Calculated properties

r2SCAN on r2SCAN+rVV10 geometries gives a C atom (in C5H13AlO; bonded to H, O and 2 C) of reacted AlMe2(OiPr) (turned into C5H13AlFO (with F from the slab, on Si)) on 2×1-reconstructed Si(100) slab with both atoms of every dimer singly F-terminated (at a coverage of 0.85/nm²) (remark: other products may be lower; less sure, as electrons probably drifted into a level that the hole pulls down) a Bader charge of C (with the core hole, counting its charge) of -0.61 e and an adsorbate's gain of Bader electrons with the core hole (which overstates the charge transfer) of 0.17.

r2SCAN on r2SCAN+rVV10 geometries predicts that a C atom (bonded to H and 2 C, and to Ru of the surface; C-C 1.44 Å, C-surface Ru 2.59 Å) of intact adsorbed PhSH on bare Ru(0001) (coverage 0.99 per nm²) (remark: at best metastable, as a reacted form is lower) has a Bader charge of C (ground state) of -0.15 e, a Bader charge of C (with the core hole, counting its charge) of -1.19 e and an adsorbate's gain of Bader electrons with the core hole (which overstates the charge transfer) of 0.88.

r2SCAN on r2SCAN+rVV10 geometries predicts that a C atom (bonded to H, 2 C and Ru, and to Mo of the surface; C-C 1.42 to 1.51 Å, C-Ru 2.23 Å, C-surface Mo 2.19 Å) of intact adsorbed (benzene)(1,3-cyclohexadiene)ruthenium on adsorbate-free Mo (110) facet (at a coverage of 0.89/nm²) (remark: partly dissociated, with a bond stretched by over 18%) has a Bader charge of C (ground state) of -0.35 e, a Bader charge of C (with the core hole, counting its charge) of -1.23 e and an adsorbate's gain of Bader electrons with the core hole (which overstates the charge transfer) of 0.80.

r2SCAN on r2SCAN+rVV10 geometries gives a C atom (bonded to 2 O and C) of intact adsorbed acetic acid on amorphous HfO2 with 6.7 OH per nm² (coverage 0.84 per nm²) (remark: one small patch, and a learned potential made the glass) a Bader charge of C (ground state) of 1.62 e.

r2SCAN on r2SCAN+rVV10 geometries predicts that a C atom (bonded to 2 H, C and In; one of 3 alike) of intact adsorbed InEt3 on non-crystalline InGaZnO4 carrying 6.9 OH per nm² of surface (at a coverage of 0.86/nm²) (remark: one small patch, and a learned potential made the glass; the surface is metastable, as it has a lower form) has a Bader charge of C (ground state) of -0.27 e, a Bader charge of C (with the core hole, counting its charge) of -1.13 e, an adsorbate's gain of Bader electrons with the core hole (which overstates the charge transfer) of 0.07 and a range of the initial-state C 1s shifts over the like atoms (highest less lowest) of 0.25 eV.

r2SCAN on r2SCAN+rVV10 geometries gives a C atom (in C9H24HfN3; bonded to 3 H and N; one of 3 alike) of the adsorbed product of the step Hf(NEtMe)4 → Hf(NEtMe)3* + NEtMe* on pristine TiN (100) facet (at a coverage of 0.86/nm²) (remark: the product may have lower forms; the hole is probably overscreened in this small cell) a Bader charge of C (with the core hole, counting its charge) of -0.83 e and an adsorbate's gain of Bader electrons with the core hole (which overstates the charge transfer) of 0.67.

r2SCAN on r2SCAN+rVV10 geometries predicts that a C atom (in a molecule with no bond to the surface; bonded to 3 H and Hf) of intact adsorbed Hf(MeCp)2Me(OMe) on hydroxylated α-cristobalite SiO2(101) (single silanols, 4.9 OH/nm²) (at a coverage of 0.61/nm²) has a Bader charge of C (ground state) of -0.42 e, a Bader charge of C (with the core hole, counting its charge) of -1.21 e and an adsorbate's gain of Bader electrons with the core hole (which overstates the charge transfer) of 0.05.

r2SCAN on r2SCAN+rVV10 geometries predicts that a C atom (in C4H12NSi; bonded to 3 H and C; one of 2 alike) of the adsorbed product of the step N-H* + SiH2(NEt2)2 → N-SiH2(NEt2)* + HNEt2 on β-Si3N4(0001) surface with 6.0 NH2 and 6.0 NH groups per nm² (at a coverage of 0.67/nm²) (remark: the product may have lower forms) has a Bader charge of C (ground state) of 0.00 e, a Bader charge of C (with the core hole, counting its charge) of -1.11 e and an adsorbate's gain of Bader electrons with the core hole (which overstates the charge transfer) of 0.07.

r2SCAN on r2SCAN+rVV10 geometries predicts that a C atom (in C3H9Si; bonded to 3 H and Si; C-Si 1.85 Å; one of 2 alike) of the adsorbed product of the step SiMe3Cl → SiMe3* + Cl* on bare α-Al2O3(0001) (coverage 0.73 per nm²) (remark: the product may have lower forms) has a Bader charge of C (ground state) of -0.81 e, a Bader charge of C (with the core hole, counting its charge) of -1.45 e, an adsorbate's gain of Bader electrons with the core hole (which overstates the charge transfer) of 0.10 and a range of the initial-state C 1s shifts over the like atoms (highest less lowest) of 0.37 eV.

r2SCAN on r2SCAN+rVV10 geometries gives a C atom (bonded to O and Co, and to 3 Ir of the surface) of intact adsorbed CoCp(CO)2 on adsorbate-free Ir (111) facet (at a coverage of 0.98/nm²) (remark: partly dissociated, with a bond stretched by over 18%; at best metastable, as a reacted form is lower) a Bader charge of C (ground state) of 0.50 e, a Bader charge of C (with the core hole, counting its charge) of -0.22 e and an adsorbate's gain of Bader electrons with the core hole (which overstates the charge transfer) of 1.12.

r2SCAN on r2SCAN+rVV10 geometries predicts that a C atom (bonded to 3 H and Si; one of 3 alike) of gaseous aminotrimethylsilane (SiMe3(NH2)) (one molecule in free space) has a Bader charge of C (ground state) of -0.74 e, a Bader charge of C (with the core hole, counting its charge) of -1.41 e and a range of the initial-state C 1s shifts over the like atoms (highest less lowest) of 0.06 eV.

DFT-r2SCAN gives As on Si's site next to O on C's site in 4H-SiC (space group P63mc) (4H polytype, charge +1, on the C site with 4 Si at 1.88 to 1.90 Å and the Si site with 4 C at 1.88 to 1.89 Å) a Bader charge of C (mean over 2 atoms 3.5 Å from the defect's centre) of -2.74 e, a Bader charge of C (mean over 2 atoms 3.7 Å from the defect's centre) of -2.73 e and a Bader charge of Si (mean over 2 atoms 4.2 Å from the defect's centre) of 2.73 e.

r2SCAN on r2SCAN+rVV10 geometries predicts that a C atom (bonded to 3 H and N; one of 8 alike) of intact adsorbed Hf(NMe2)4 on pristine (001) facet of C54-type TiSi2 (at a coverage of 0.64/nm²) (remark: the thin slab distorts; the surface is metastable, as it has a lower form) has a Bader charge of C (ground state) of 0.33 e, a Bader charge of C (with the core hole, counting its charge) of -0.79 e, an adsorbate's gain of Bader electrons with the core hole (which overstates the charge transfer) of 0.47 and a range of the initial-state C 1s shifts over the like atoms (highest less lowest) of 0.33 eV.

r2SCAN on r2SCAN+rVV10 geometries predicts that a C atom (bonded to O and 2 C, and to 2 W of the surface) of intact adsorbed acetylacetone (enol) on adsorbate-free W (110) facet (at a coverage of 0.88/nm²) has a Bader charge of C (ground state) of 0.10 e, a Bader charge of C (with the core hole, counting its charge) of -0.72 e and an adsorbate's gain of Bader electrons with the core hole (which overstates the charge transfer) of 0.78.

r2SCAN on r2SCAN+rVV10 geometries gives a C atom (in C3H9Si; bonded to 3 H and Si; one of 3 alike) of the adsorbed product of the step SiMe3(NMe2) → SiMe3* + NMe2* on adsorbate-free Cu (111) facet (at a coverage of 1.14/nm²) (remark: the product may have lower forms) a Bader charge of C (ground state) of -0.75 e, a Bader charge of C (with the core hole, counting its charge) of -1.40 e and an adsorbate's gain of Bader electrons with the core hole (which overstates the charge transfer) of 0.58.

r2SCAN on r2SCAN+rVV10 geometries gives a C atom (bonded to 3 H and C; one of 4 alike) of gaseous bis(1-dimethylamino-2-methyl-2-propoxo)tin (Sn(dmamp)2) (isolated molecule) a Bader charge of C (ground state) of 0.03 e, a Bader charge of C (with the core hole, counting its charge) of -1.07 e and a range of the initial-state C 1s shifts over the like atoms (highest less lowest) of 0.30 eV.